Calculations on Sc4AlN5 (Immm) with r²SCAN yield a directional harmonic mean hole mass ⟨1/m_h*⟩⁻¹ of 0.376 mₑ.
Calculations on a 2D sheet of ZrSnS4 (P2/m) (thickness 1 layer) with PBE+D3(BJ) yield a directional harmonic mean hole mass ⟨1/m_h*⟩⁻¹ of 0.332 mₑ.
With LDA, we obtain for a 2D sheet of 2H-WSSe (2-layer stack) a directional harmonic mean hole mass ⟨1/m_h*⟩⁻¹ of 1.018 mₑ.
With PBE, we obtain for CdZn3O4 (Amm2) a directional harmonic mean hole mass ⟨1/m_h*⟩⁻¹ of 0.256 mₑ.
With GLLB-SC, we obtain for SnPbGe2Bi4Te10 (P1) a directional harmonic mean hole mass ⟨1/m_h*⟩⁻¹ of 0.227 mₑ.
With PBEsol, we obtain for KLiBi2O6 (R32) (remark: doubtful: the gap is so narrow that the bands may be inverted) a directional harmonic mean hole mass ⟨1/m_h*⟩⁻¹ of 2.897 mₑ.
Calculations on SnGeSSe (P21/m) with LDA yield a directional harmonic mean hole mass ⟨1/m_h*⟩⁻¹ of 0.274 mₑ.
With PBE+D3(BJ), we obtain for Sn4Se3S5 (Cm) (remark: doubtful) a directional harmonic mean hole mass ⟨1/m_h*⟩⁻¹ of 0.888 mₑ.
Calculations on InAl3As4 (Amm2) with PBEsol yield a directional harmonic mean hole mass ⟨1/m_h*⟩⁻¹ of 0.178 mₑ.
Calculations on a 2D sheet of rhombohedral WS2 (thickness 1 layer) with LDA (remark: doubtful) yield a directional harmonic mean hole mass ⟨1/m_h*⟩⁻¹ of 0.370 mₑ.
Calculations on Tl3AsSeS2 (Cm) with PBE yield a directional harmonic mean hole mass ⟨1/m_h*⟩⁻¹ of 0.717 mₑ, a shear modulus (VRH average) of 4.12 GPa, a polycrystalline Young's modulus (Hill) of 11.05 GPa, a maximum phonon frequency at Γ (simulation cell) of 334.6 cm^-1, a Poisson's ratio from the Hill-averaged bulk and shear moduli of 0.341 and a longitudinal sound speed in the polycrystalline material of 1.614 km s⁻¹.
With PBE, we obtain for GaAl5P2As4 (Cm) a directional harmonic mean hole mass ⟨1/m_h*⟩⁻¹ of 0.238 mₑ, a shear modulus (VRH average) of 42.39 GPa, a polycrystalline Young's modulus (Hill) of 106.2 GPa, a Poisson's ratio from the Hill-averaged bulk and shear moduli of 0.252 and a H_V (empirical estimate) of 6.402 GPa.